According to HSE, Mg32TaNb15O72 (P3, #143) has a calculated band gap E_g of 5.29 eV. According to r²SCAN, Ni3Pt7 (C2/m) has a crystal density of 18.15 g/cm^3, a formation energy with respect to competing phases of 22 meV/atom, an E_coh per atom of 5.47 eV atom⁻¹ and a total density of states (TDOS) at E_F of 0.99 per eV per atom. According to HSE, Ag6TcF12 (R-3, #148) has a calculated band gap E_g of 0.00 eV. At the r2SCAN+D4 level, a (10-10)-oriented BiZr4Te3 surface (P-6m2, #187) shows an E_surf of 0.90 J m-2. At the HSE level, spinel NiCo2S4 shows a calculated band gap E_g of 0.00 eV. Measurements on it find a band gap of 0 eV (spinel, metallic, no gap). At the r²SCAN level, NdNiAl4 (Cmcm, #63) shows an RMS Fermi velocity v_F,rms of 5.89 10⁵ m/s, a plasma energy along the a direction of 4.92 eV, a plasma frequency along the b axis of 3.17 eV and a plasma frequency ω_p along c of 4.26 eV. At the r²SCAN level, Ir2MnGa (Fm-3m) shows a maximum magnetic moment on an individual atom of 3.78 μ_B, a spontaneous magnetization of 0.00 T, an absolute spin polarisation at the Fermi level of 0.00 % and an energy of the lowest non-ferromagnetic order relative to the ferromagnetic state of -19 meV per magnetic atom. According to r²SCAN, Tb3GeSe2 (Immm, #71) has a compression modulus of 78 GPa. According to r2SCAN+rVV10, Sc8CN3 (R-3m, #166) has a net spin moment of 0.00 μB/atom. According to HSE, Ca2MgTeO6 (C2/m, #12) has a calculated band gap E_g of 5.02 eV. According to r2SCAN+U, Cr2UO6 (P-31m, #162) has an elastic shear modulus of 88 GPa and an E of 234 GPa. At the r²SCAN level, Ba4Ce2O7 (Cmce, #64) shows a compression modulus of 53 GPa. At the r²SCAN level, CeNi2Si3 (I4/mmm) shows a ΔE_f of -0.67 eV atom⁻¹. At the r2SCAN+rVV10 level, CsPI3 (P2_1/c, #14) shows a net spin moment of 0.00 μB/atom. According to r²SCAN, TiNi6Zn5 (P2/m, #10) has a cell volume per atom of 11.8 Å3/atom. According to r2SCAN+rVV10, Ba2PdCu (R3m, #160) has a ΔE_f of -0.30 eV atom⁻¹. According to r²SCAN, Zr5AlPb3 (P6_3/mcm, #193) has an elongation ratio of the Wulff shape of 1.14, a flatness of the crystal's equilibrium form of 1, a relative area of the most exposed facet family in the Wulff construction of 54 %, an area-averaged γ of the equilibrium crystal shape (ECS) of 1.35 J m-2, an E_form (5 nm NP) of -0.210 eV atom⁻¹ and a degree of sphericity of the equilibrium crystal habit of 0.93. At the G₀W₀@HSE06 level, Si2Se (Cmcm) (start: HSE06) shows a smallest direct quasiparticle gap from G0W0 on top of HSE06 of 1.04 eV and a G0W0 offset of the lowest direct gap above the band gap (HSE06 starting point) of 0.00 eV. According to r2SCAN+rVV10, ZrSnO4 (P2/c, #13) has a cell volume per atom of 12.1 Å3/atom. According to r²SCAN, a (02-21)-oriented Hf2AuAl3 surface (R-3m, #166) has an electron work function of 4.11 eV. At the RPA, on RPBE's structures level, a (110)-oriented BaCu2Al3 surface (Cmcm, #63) (sites: 1) shows an E_ads(H) from the RPA of -0.78 eV. According to r²SCAN, MgAl10O16 (R3m, #160) has a calculated band gap E_g of 5.54 eV. At the r²SCAN level, half-Heusler ZrIrSb shows a cell volume per atom of 21.1 Å3/atom. According to r²SCAN, FeCo2Sn3 (Pmma, #51) has an elastic shear modulus of 53 GPa and an E of 135 GPa. According to r²SCAN, TaRhP (Pnma, #62) has a cell volume per atom of 14.1 Å3/atom. At the r²SCAN level, BaSr3Zr4O12 (Pm, #6) shows a compression modulus of 158 GPa. At the r²SCAN level, C14 Nb2Ni3Si shows a cell volume per atom of 12.9 Å3/atom. According to r²SCAN, Zr8N5 (P-4m2) has a ΔE_f of -1.53 eV atom⁻¹. At the r²SCAN level, a neutral vacancy on the aluminum sublattice in AlCrO3 (R-3, #148) shows a net magnetic moment of the vacancy supercell relative to the pristine supercell of 1 μ_B. At the r²SCAN level, CuMo2O7 (P2/c, #13) shows a cell volume per atom of 15.2 Å3/atom. According to r²SCAN, CuCd2GaTe4 (I-42m, #121) has an electronic dielectric permittivity ε_el (r2SCAN meta-GGA) of 9.54. At the r2SCAN+rVV10 level, MgZnO2 (I-42d, #122) shows a crystal density of 4.31 g/cm^3, a formation energy with respect to competing phases of 80 meV/atom and an E_coh per atom of 4.56 eV atom⁻¹.